- the reaction CH2C(CH2)NCCH2* → CH2CNCCH2* + CH2* on Co/Si-terminated CoSi2(110): harmonic transition-state theory on optB88-vdW//rev-vdW-DF2 (remark: the same calculation in rev-vdW-DF2 missed its lab check on barriers) log10 of the forward rate coefficient in s⁻¹ at 200 °C -1.1, log10 of the forward rate coefficient in s⁻¹ at 300 °C 1.5, log10 of the forward rate coefficient in s⁻¹ at 400 °C 3.2, log10 of the reverse rate coefficient in s⁻¹ per surface site at 300 °C, for unit coverages of the reacting species -0.5
- reaction Mo((CH3)3CNH)((CH3)3CN)N* + H* → Mo((CH3)3CN)N* + (CH3)3CNH2* on Mo/N-terminated β-Mo2N(001): harmonic transition-state theory on RPBE//rev-vdW-DF2 (remark: the barrier may be far too high, as the path may not begin at the reactant's lowest pose; only an estimate, as no saddle converged) log10 of the forward rate constant in s⁻¹ at 200 °C, per site at unit coverages -3.4, log10 of the forward rate constant in s⁻¹ at 300 °C, per site at unit coverages -0.2, log10 of the forward rate constant in s⁻¹ at 400 °C, per site at unit coverages 2.0
- the reaction SiH2Cl2* → SiHCl2* + H* on Ni-terminated δ-Ni2Si(100) (axes b < a < c) precovered with 5.7 CO per nm², 1.05 nm² cell: harmonic transition-state theory on rev-vdW-DF2 (remark: this method missed its lab check on clean surfaces' barriers; the layer rearranges into a higher form than its reference, and a lower one may exist; an adsorbed state may be short-lived) log10 of the forward rate coefficient in s⁻¹ at 200 °C 13.0, log10 of the forward rate coefficient in s⁻¹ at 300 °C 13.0, log10 of the forward rate coefficient in s⁻¹ at 400 °C 13.1
- Si3H8* → SiH3SiH2SiH2* + H* on a RuSi(110) slab (CsCl type, Ru/Si-terminated) with a preadsorbed O coverage of 12.3 nm⁻², in-plane cell area 0.97 nm²: harmonic transition-state theory on RPBE//rev-vdW-DF2 (remark: the surface itself rearranges; the layer rearranges into a lower form than its reference; an adsorbed state may be short-lived; it may split as it lands; the layer has a lower arrangement that the search missed; counts from the reactant's rearranged layer; the search may have missed a lower arrangement of the layer; may include a further rebuilding of the surface; the reactant is unbound in this method, so this means little) log10 of the forward rate coefficient in s⁻¹ at 200 °C 1.6, log10 of the forward rate coefficient in s⁻¹ at 300 °C 3.3, log10 of the forward rate coefficient in s⁻¹ at 400 °C 4.5
- the reaction cyclo[C(CH2CH3)CH2CH2CHCH]* → EtCpH* + H* on Ir(100), EtCpH: 1-ethylcyclopentadiene: harmonic transition-state theory on r2SCAN+rVV10//rev-vdW-DF2 (remark: the same calculation in rev-vdW-DF2 missed its lab check on barriers) log10 of the forward rate coefficient in s⁻¹ at 200 °C 13.0, log10 of the forward rate coefficient in s⁻¹ at 300 °C 13.1, log10 of the forward rate coefficient in s⁻¹ at 400 °C 13.1, log10 of the reverse rate coefficient in s⁻¹ per surface site at 300 °C, for unit coverages of the reacting species 3.8
- SiFN(CH3)2(ads) → SiN(CH3)2(ads) + F(ads) on Ti5Si3(0001) with mixed Si/Ti termination: harmonic transition-state theory on optB88-vdW//rev-vdW-DF2 (remark: the same calculation in rev-vdW-DF2 missed its lab check on barriers; the program warned about an electronic state; the barrier may be too low, as DFT didn't follow the whole path) log10 of the forward rate coefficient in s⁻¹ at 200 °C 9.8, log10 of the forward rate coefficient in s⁻¹ at 300 °C 10.3, log10 of the forward rate coefficient in s⁻¹ at 400 °C 10.7, log10 of the reverse rate coefficient in s⁻¹ per surface site at 300 °C, for unit coverages of the reacting species 4.1
- the reaction AlI3* → AlI2* + I* on Al/Rh-terminated RhAl(110) precovered with 4.9 I per nm², 1.01 nm² cell: harmonic transition-state theory on RPBE//rev-vdW-DF2 (remark: an adsorbed state may be short-lived; the barrier may be too high, as the path starts above the reactants' lowest state; no saddle, and the path may rise further; may be too fast, as any rise to the separated fragments isn't counted; the reactant is unbound in this method, so this means little) log10 of the forward rate coefficient in s⁻¹ at 200 °C 7.5, log10 of the forward rate coefficient in s⁻¹ at 300 °C 8.4, log10 of the forward rate coefficient in s⁻¹ at 400 °C 9.0
- the reaction Al(N(CH3)2)(iPr-amd)* → Al(N(CH3)2)* + iPr-amd* on Al/Cu-terminated η2-CuAl(001) (axes b < c < a), iPr-amd: N,N'-diisopropylacetamidinate: harmonic transition-state theory on RPBE//rev-vdW-DF2 (remark: the barrier may be too low, as DFT didn't follow the whole path; DFT didn't follow the whole path) log10 of the forward rate coefficient in s⁻¹ at 200 °C -2.2, log10 of the forward rate coefficient in s⁻¹ at 300 °C 0.3, log10 of the forward rate coefficient in s⁻¹ at 400 °C 2.1, log10 of the reverse rate coefficient in s⁻¹ per surface site at 300 °C, for unit coverages of the reacting species 1.2
- surface reaction AlHBr* → AlBr* + H* on aluminum-terminated D023-ZrAl3(110): harmonic transition-state theory on optB88-vdW//rev-vdW-DF2 (remark: the same calculation in rev-vdW-DF2 missed its lab check on barriers) log10 of the forward rate coefficient in s⁻¹ at 200 °C 10.7, log10 of the forward rate coefficient in s⁻¹ at 300 °C 11.2, log10 of the forward rate coefficient in s⁻¹ at 400 °C 11.6, log10 of the reverse rate coefficient in s⁻¹ per surface site at 300 °C, for unit coverages of the reacting species 12.0
- reaction ScBr* + H* → Sc* + HBr* on Sc/Si-terminated ScSi(010) (axes c < a < b): harmonic transition-state theory on r2SCAN+rVV10//rev-vdW-DF2 (remark: the same calculation in rev-vdW-DF2 missed its lab check on barriers; the path's real top is probably higher; a lower minimum lies just before the saddle; only an estimate, as no saddle converged) log10 of the forward rate constant in s⁻¹ at 200 °C, per site at unit coverages -23.1, log10 of the forward rate constant in s⁻¹ at 300 °C, per site at unit coverages -16.6, log10 of the forward rate constant in s⁻¹ at 400 °C, per site at unit coverages -12.0
- reaction Ti(CH3)2Cp2* → Ti(CH3)2(Cp)* + (Cp)* on Si-terminated C54-TiSi2(111) precovered with 8.8 Si per nm², in-plane cell area 1.82 nm²: harmonic transition-state theory on optB88-vdW//rev-vdW-DF2 (remark: the same calculation in rev-vdW-DF2 missed its lab check on clean surfaces' barriers; a pose with a barely broken bond is lower; an adsorbed state may be short-lived; the search may have missed a lower arrangement of the layer; may be too fast, as any rise to the separated fragments isn't counted) log10 of the forward rate coefficient in s⁻¹ at 200 °C -1.2, log10 of the forward rate coefficient in s⁻¹ at 300 °C 1.1, log10 of the forward rate coefficient in s⁻¹ at 400 °C 2.8
- the reaction Zn(C2H5)2* → Zn(C2H5)* + C2H5* on Mo(110) precovered with 8.0 Cl per nm², 1.12 nm² cell: harmonic transition-state theory on rev-vdW-DF2 (remark: this method missed its lab check on clean surfaces' barriers; the layer rearranges into a higher form than its reference, and a lower one may exist; the saddle has no imaginary mode on a rigid slab; may be too fast, as any rise to the separated fragments isn't counted) log10 of the forward rate coefficient in s⁻¹ at 200 °C 10.1, log10 of the forward rate coefficient in s⁻¹ at 300 °C 10.6, log10 of the forward rate coefficient in s⁻¹ at 400 °C 11.0
- Ni(CO)4(ads) → Ni(CO)3(ads) + CO(ads) on NiSi2(111) (Si termination, Cl precoverage 7.8 nm⁻²), in-plane cell area 1.15 nm²: harmonic transition-state theory on RPBE//rev-vdW-DF2 (remark: no saddle was found on the path; may be too fast, as any rise to the separated fragments isn't counted; the reactant is unbound in this method, so this means little) log10 of the forward rate coefficient in s⁻¹ at 200 °C 4.9, log10 of the forward rate coefficient in s⁻¹ at 300 °C 6.9, log10 of the forward rate coefficient in s⁻¹ at 400 °C 8.4
- the reaction CHCHCH* → C2H2* + CH* on Ni/Si-terminated NiSi(010) (axes b < a < c): harmonic transition-state theory on r2SCAN+rVV10//rev-vdW-DF2 (remark: the same calculation in rev-vdW-DF2 missed its lab check on barriers; the barrier may be too low, as DFT didn't follow the whole path) log10 of the forward rate coefficient in s⁻¹ at 200 °C 3.1, log10 of the forward rate coefficient in s⁻¹ at 300 °C 4.8, log10 of the forward rate coefficient in s⁻¹ at 400 °C 6.1, log10 of the reverse rate coefficient in s⁻¹ per surface site at 300 °C, for unit coverages of the reacting species 2.0
- the reaction SiCl4* → SiCl3* + Cl* on Co/Si-terminated CoSi(100) precovered with 20.5 Co per nm², 1.17 nm² cell: harmonic transition-state theory on rev-vdW-DF2 (remark: this method missed its lab check on clean surfaces' barriers; may be too fast, as any rise to the separated fragments isn't counted; further bonds break past the saddle) log10 of the forward rate coefficient in s⁻¹ at 200 °C 9.6, log10 of the forward rate coefficient in s⁻¹ at 300 °C 10.1, log10 of the forward rate coefficient in s⁻¹ at 400 °C 10.4, common logarithm of the reaction probability per molecule striking the surface from the gas at 300 °C -0.8
- CHCHCH* → CHCHC* + H* on Al/Cu-terminated θ-CuAl2(101): harmonic transition-state theory on optB88-vdW//rev-vdW-DF2 (remark: the same calculation in rev-vdW-DF2 missed its lab check on barriers; the surface itself rearranges) log10 of the forward rate coefficient in s⁻¹ at 200 °C 0.7, log10 of the forward rate coefficient in s⁻¹ at 300 °C 2.9, log10 of the forward rate coefficient in s⁻¹ at 400 °C 4.4, log10 of the reverse rate coefficient in s⁻¹ per surface site at 300 °C, for unit coverages of the reacting species 3.8
- reaction Al(CH3CH(CH2)CH3)3* → Al(CH3CH(CH2)CH3)2* + CH3CH(CH2)CH3* on Al/Ni-terminated NiAl(110) precovered with 1.2 acac per nm², 1.64 nm² cell, acac: acetylacetonate: harmonic transition-state theory on rev-vdW-DF2 (remark: this method missed its lab check on clean surfaces' barriers; the saddle has no imaginary mode on a rigid slab; may be too fast, as any rise to the separated fragments isn't counted) log10 of the forward rate coefficient in s⁻¹ at 200 °C 10.5, log10 of the forward rate coefficient in s⁻¹ at 300 °C 10.9, log10 of the forward rate coefficient in s⁻¹ at 400 °C 11.2, log10 of the reactive sticking coefficient at 300 °C, neglecting site blocking by the layer 0.0
- reaction Ru(cyclo[CCHCHCHCHCH])(tmm)* → Ru(tmm)* + cyclo[CCHCHCHCHCH]* on Ru(0001), tmm: trimethylenemethane: harmonic transition-state theory on rev-vdW-DF2 (remark: this method missed its lab check on barriers; an adsorbate's ring lies on the surface, and has nearly left its metal) log10 of the forward rate coefficient in s⁻¹ at 200 °C 4.1, log10 of the forward rate coefficient in s⁻¹ at 300 °C 5.7, log10 of the forward rate coefficient in s⁻¹ at 400 °C 6.8
- the reaction H2* → 2 H* on Si-terminated PtSi(011) (axes b < a < c) precovered with 5.1 H per nm², 1.58 nm² cell: harmonic transition-state theory on r2SCAN+rVV10//rev-vdW-DF2 (remark: the same calculation in rev-vdW-DF2 missed its lab check on clean surfaces' barriers) log10 of the forward rate coefficient in s⁻¹ at 200 °C 3.7, log10 of the forward rate coefficient in s⁻¹ at 300 °C 4.8, log10 of the forward rate coefficient in s⁻¹ at 400 °C 5.5, log10 of the reverse rate coefficient in s⁻¹ per surface site at 300 °C, for unit coverages of the reacting species 8.1, log10 of the reactive sticking coefficient at 300 °C, neglecting site blocking by the layer -7.0
- H2O* + F* → HF* + OH* on Rh(111) (11.9 F/nm² precoverage), in-plane cell area 1.01 nm²: harmonic transition-state theory on RPBE//rev-vdW-DF2 (remark: the barrier may be too low, as DFT didn't follow the whole path) log10 of the forward rate constant in s⁻¹ at 200 °C, per site at unit coverages 6.0, log10 of the forward rate constant in s⁻¹ at 300 °C, per site at unit coverages 7.2, log10 of the forward rate constant in s⁻¹ at 400 °C, per site at unit coverages 8.1
- reaction Ru(chd)(CO)3* → Ru(chd)(CO)2* + CO* on Al-terminated RuAl(100) precovered with 1.9 CH3CH(CH2)CH3 per nm², 1.61 nm² cell, chd: 1,3-cyclohexadiene: harmonic transition-state theory on rev-vdW-DF2 (remark: this method missed its lab check on clean surfaces' barriers; DFT didn't follow the whole path; may be too fast, as any rise to the separated fragments isn't counted) log10 of the forward rate coefficient in s⁻¹ at 200 °C 8.5, log10 of the forward rate coefficient in s⁻¹ at 300 °C 9.1, log10 of the forward rate coefficient in s⁻¹ at 400 °C 9.6
- the reaction Rh(CH2CHCH2)(CO)* → Rh(CH2CHCH2)* + CO* on Si-terminated MnP-type RhSi(011) (axes b < a < c) precovered with 6.3 Cl per nm², 1.58 nm² cell: harmonic transition-state theory on rev-vdW-DF2 (remark: this method missed its lab check on clean surfaces' barriers; the barrier may be far too high, as the path may not begin at the reactant's lowest pose) log10 of the forward rate coefficient in s⁻¹ at 200 °C 2.7, log10 of the forward rate coefficient in s⁻¹ at 300 °C 4.5, log10 of the forward rate coefficient in s⁻¹ at 400 °C 5.8, log10 of the reverse rate coefficient in s⁻¹ per surface site at 300 °C, for unit coverages of the reacting species 2.5
- breakdown of Co(CO)2(NO) already adsorbed on cobalt (0001) into Co(CO)(NO)* and CO*: harmonic transition-state theory on optB88-vdW//rev-vdW-DF2 (remark: the same calculation in rev-vdW-DF2 missed its lab check on barriers; a ligand is bound by another atom than usual) log10 of the forward rate coefficient in s⁻¹ at 200 °C 8.8, log10 of the forward rate coefficient in s⁻¹ at 300 °C 9.5, log10 of the forward rate coefficient in s⁻¹ at 400 °C 10.0
- (CH3)2NNH2* dissociation to CH3N(CH2)NH2* + H* at the (111) surface of nickel: harmonic transition-state theory on rev-vdW-DF2 (remark: this method missed its lab check on barriers) log10 of the forward rate coefficient in s⁻¹ at 200 °C 6.6, log10 of the forward rate coefficient in s⁻¹ at 300 °C 7.7, log10 of the forward rate coefficient in s⁻¹ at 400 °C 8.6, log10 of the reverse rate coefficient in s⁻¹ per surface site at 300 °C, for unit coverages of the reacting species 6.3, common logarithm of the reaction probability per molecule striking the surface from the gas at 300 °C 0.0
- NH2N* dissociation to NH2* + N* at the (111) surface of platinum: harmonic transition-state theory on r2SCAN+rVV10//rev-vdW-DF2 (remark: the same calculation in rev-vdW-DF2 missed its lab check on barriers) log10 of the forward rate coefficient in s⁻¹ at 200 °C 1.6, log10 of the forward rate coefficient in s⁻¹ at 300 °C 3.6, log10 of the forward rate coefficient in s⁻¹ at 400 °C 5.0, log10 of the reverse rate coefficient in s⁻¹ per surface site at 300 °C, for unit coverages of the reacting species -2.2
- formation of SiH3SiH2* and SiH3* from Si3H8* on the Si-terminated (10-12) face of TaSi2 precoated with silicon at 11.8 at./nm², in-plane cell area 1.53 nm²: harmonic transition-state theory on RPBE//rev-vdW-DF2 (remark: the reactant is unbound in this method, so this means little) log10 of the forward rate coefficient in s⁻¹ at 200 °C -0.9, log10 of the forward rate coefficient in s⁻¹ at 300 °C 1.3, log10 of the forward rate coefficient in s⁻¹ at 400 °C 2.8
- reaction Hf(N(CH3)2)(NH3)(Cp)* → Hf(N(CH3)2)(NH2)(Cp)* + H* on Hf/N-terminated HfN(100): harmonic transition-state theory on r2SCAN+rVV10//rev-vdW-DF2 (remark: the same calculation in rev-vdW-DF2 missed its lab check on barriers; the barrier may be too low, as DFT didn't follow the whole path) log10 of the forward rate coefficient in s⁻¹ at 200 °C 9.3, log10 of the forward rate coefficient in s⁻¹ at 300 °C 10.0, log10 of the forward rate coefficient in s⁻¹ at 400 °C 10.4, log10 of the reverse rate coefficient in s⁻¹ per surface site at 300 °C, for unit coverages of the reacting species -9.0
- dissociation of adsorbed SiCl2I2 into SiClI2* and Cl* on Si-terminated Mo5Si3(110): harmonic transition-state theory on RPBE//rev-vdW-DF2 (remark: DFT didn't follow the whole path; the reactant is unbound in this method, so this means little) log10 of the forward rate coefficient in s⁻¹ at 200 °C 11.8, log10 of the forward rate coefficient in s⁻¹ at 300 °C 11.9, log10 of the forward rate coefficient in s⁻¹ at 400 °C 12.0
- reaction HfCp2Cl* → HfCp2* + Cl* on Si-terminated HfSi(210) (axes b < c < a): harmonic transition-state theory on rev-vdW-DF2 (remark: this method missed its lab check on barriers) log10 of the forward rate coefficient in s⁻¹ at 200 °C 5.3, log10 of the forward rate coefficient in s⁻¹ at 300 °C 6.6, log10 of the forward rate coefficient in s⁻¹ at 400 °C 7.5, log10 of the reverse rate coefficient in s⁻¹ per surface site at 300 °C, for unit coverages of the reacting species 12.8